Computed values

- Cs3Y(PO4)2 [P21], Tm_Y, lattice site 2a (0.16 0.15 0.66), growth environment most favourable for its incorporation: r2SCAN with HSE06 band edges formation energy at the VBM for charge state 0 -0.01 eV
- Ca4MgSi2N6 [Fddd], Li on Ca's site, site 16g at 0.12 0.12 0.47, in the growth that favours it most: r2SCAN with HSE06 band edges (remark: further charges may be stable) formation energy at the VBM for charge state 0 2.20 eV, formation energy at the VBM for charge state -1 2.64 eV
- HfGe2O6 [C2/c], (110) facet, GeO2 termination above O, from the bulk band edges: DFT (r2SCAN) ionization potential 8.3 eV
- diamond-cubic Ge, Sb_Ge–B_Ge complex: DFT (r2SCAN) minimum energy found with respect to the nearest pair for charge 0 and defect–defect distance 4.01 Å 0.12 eV, minimum energy found with respect to the nearest pair for charge 0 and defect–defect distance 4.71 Å 0.19 eV, minimum energy found with respect to the nearest pair for charge 0 and defect–defect distance 5.68 Å 0.21 eV
- 14H-SiC [P3m1], (10-11) facet, Si (out of Si2C2) termination above SiC (out of Si3C3), C (out of SiC), Si (out of SiC), Si2C2 (out of Si3C3) and Si2C2, from the bulk band edges: hybrid DFT (HSE06) ionization potential 6.1 eV [experiment: SiC (cubic, F-43m): ionisation energy = 7 eV (photoemission threshold)]
- CdTeS (S fraction 0.886) [F-43m], randomly mixed alloy: hybrid DFT (HSE06) theoretical energy gap 1.9 eV
- MnFe6Ga6 [Immm], dilute Sn solute: DFT (r2SCAN) (remark: it replaces Ga) solution energy at the solubility limit 0.47 eV, volume change 6.7 Å³ per solute atom
- Ni3Pt [Pmmm], (001) facet, half a plane of Ni termination above Ni and Pt: DFT (r2SCAN) mean in-plane tensile surface stress 1.5 N/m
- YOF [Pnma], N_O: r2SCAN with HSE06 band edges number of unpaired electrons in the +3 charge state 2, number of unpaired electrons in the +2 charge state 1, number of unpaired electrons in the +1 charge state 0.00, number of unpaired electrons in the 0 charge state 1, number of unpaired electrons in the -1 charge state 0.00
- α-Ag3VO4, neutral Vac_V, under vanadium-rich conditions: DFT (r2SCAN) defect formation energy (no ionic relaxation) 14.71 eV, change in net magnetisation 1 Bohr magnetons
- LiTbSe2 [R-3m], interstitial Se: r2SCAN with HSE06 band edges (remark: further charges may be stable) ZPL energy for electron capture by the +2 charge state 1.84 eV, E_rel (e⁻ capture at q = +2) 1.06 eV, mean phonon energy of the q → q − 1 electron-capture transition with q = +2 19 meV, classical barrier for electron capture by multiphonon emission at a center of charge +2 0.15 eV, peak emission energy E_em for electron capture at charge +2 (if radiative) 0.79 eV, PL band width W(300 K) for electron capture by the +2 state 0.56 eV
- AgTe2Se4 [P-1], (010) facet, half a plane of Ag termination above Se: r2SCAN+rVV10 surface energy γ 0.3 J/m^2
- AuCl [I41/amd], V_Au: r2SCAN+rVV10 with HSE06 band edges (remark: further charges may be stable) E(0/1−) - E_VBM 0.27 eV, E_CBM - E(0/1−) 1.88 eV
- delafossite CuInO2, neutral V_O, under oxygen-rich conditions: DFT (r2SCAN) defect formation energy (no ionic relaxation) 4.57 eV, change in net magnetisation 0.0 Bohr magnetons
- Ba2OTe [P4/nmm], Cl_O: hybrid DFT (HSE06) E(1+/0) - E_VBM 2.58 eV, E_CBM - E(1+/0) 0.02 eV
- CuMg2AlSe4 [I-42m], Be_Al, growth conditions giving the lowest defect formation energy: r2SCAN with HSE06 band edges formation energy at the VBM for charge state 0 0.78 eV, formation energy at the VBM for charge state -1 1.69 eV